crystal	case	method	remark	trap energy ET − EV for the +2/+1 transition, with respect to the Al0.25Ga0.75N valence band [eV]
N vacancy in the near-interface region of SiO2 on polar-face Al0.25Ga0.75N	Al0.25Ga0.75N (000-1) N-face against SiO2, interface 2, 5.8 Å into Al0.25Ga0.75N, site bonded to 2 Al + 2 Ga	HISS	one site in one model; a metastable level in HSE06; includes a wider rearrangement of the stack; the same calculation in HSE06 missed its lab check	1.15